DFT results

Q: What does HSE give for Hf incorporated on the La sublattice next to an O vacancy in hexagonal La2O3 (charge -2, spin 3/2, on the O site with 4 La at a mean 2.39 Å, about C3v symmetry, nucleus: La with 7 O at 2.36 to 2.80 Å, 3.69 Å from the atom with the most spin) (remark: hardly checked against measurements for such a metal; the ground state is unsure; the orbital term is left out, and may be large; the isotropic part lacks core polarization)?
A: The ¹³⁹La Fermi contact hyperfine coupling is 57.9 MHz and the ¹³⁹La dipolar hyperfine term A_dip (A∥ = A_iso + 2A_dip) is 6.78 MHz.